Calculated properties

## rhombohedral ordered Mg0.8Zn0.2S in R3m, No. 160
GGA-PBEsol results
formation energy: -1.28 eV per atom

## tetragonal Co1 Cu1 Mn2 Se4 in P-42m, No. 111
mBEEF results
remark: doubtful: it includes the strain energy of another functional's geometry
formation energy: -0.34 eV per atom

## orthorhombic Pb1 Ta1 W2 in Ama2, No. 40
r²SCAN results
formation energy: 0.55 eV per atom

## monoclinic Pt2 Si4 Ti1 W1 in P2/m, No. 10
PET-OMat-S (machine-learned potential) results
formation energy: -0.41 eV per atom

## triclinic Cd1 S1 Sn1 Te1 in P1, No. 1
GGA-PBEsol results
formation energy: -0.35 eV per atom

## chalcopyrite-type CuPN2
RPA@r²SCAN results
formation energy: -0.21 eV per atom

## rhombohedral Ba1 Ga2 Ge1 O6 in R-3, No. 148, R-3 site ordering, fraction of unlike pairs = 33%
TM results
remark: doubtful: it includes the strain energy of another functional's geometry
formation energy: -2.09 eV per atom

## NiSnN2 in I-42d
RPA@r²SCAN results
formation energy: 0.43 eV per atom

## tetragonal ordered GeTe0.5Se0.5 in P4/mmm, No. 123
LDA results
formation energy: -0.15 eV per atom

## InCoS2 in R-3m
HSE results
remark: doubtful: it includes the strain energy of another functional's geometry
formation energy: -0.41 eV per atom

## tetragonal Ge3 Mo1 V4 in I4/mcm, No. 140
r²SCAN results
formation energy: -0.34 eV per atom

## MgCd3SeTe3 in Cm
HSE results
formation energy: -0.75 eV per atom